DFT results

crystal, space group, system, method, remark, result
MnP-type NiSi, Pnma, Rh on Ni's site, DFT-PBEsol, not checked against measurements, V_rel 4.9 Å3; slope of the defect formation energy versus biaxial strain in the (001) plane (tensile positive) -27 meV/%; formation energy change per unit tensile strain under [100] uniaxial stress -27 meV/%
"Si-terminated fluorite CoSi2(111) with a flat, clean surface", -, "(Si) subsurface layer 1.53 Å below the top layer as cut, p(1×1) cell", DFT-r2SCAN, not checked against measurements, electron interband reflection coefficient 0.49
(101) surface of α-cristobalite SiO2 with a single-silanol density of 4.9 nm⁻², -, "C atom (in C2H7Si; bonded to 3 H and Si; one of 2 alike) of the adsorbed product of the step O-SiMe2(NMe2)* → O-SiHMe2* + MeN=CH2 (earlier: SiMe2(NMe2)2 binds at O-H and loses NMe2 as HNMe2), at a coverage of 0.61/nm²", r²SCAN on r²SCAN+rVV10 geometries, the product may have lower forms, Bader charge on C in the ground state -0.75 e; q_Bader(C) with the core hole (hole charge included) -1.36 e; Bader electrons gained by the adsorbate upon core-hole creation (overestimates the charge transfer) 0.07; CLS_max − CLS_min for C 1s over like atoms (initial state) 0.27 eV
bare Ir(111), -, "C atom (in CH3; bonded to 3 H, and to Ir of the surface) of reacted AlHMe2 (split into CH3Al (on Ir), H (on Ir) and CH3 (on Ir)), coverage 0.98 per nm²", r²SCAN ΔSCF on r²SCAN+rVV10 geometries, not checked against measurements; other products may be lower, "core-level C 1s binding-energy shift (relative to C bonded to 3 H and Al in gaseous AlHMe2, after adding the adsorbate-free surface's work function) -1.41 eV; initial-state part of the C 1s shift (relative to C bonded to 3 H and Al in gaseous AlHMe2, after adding the adsorbate-free surface's work function) 1.69 eV; final-state (screening) part of the C 1s shift (relative to C bonded to 3 H and Al in gaseous AlHMe2, after adding the adsorbate-free surface's work function) -3.10 eV"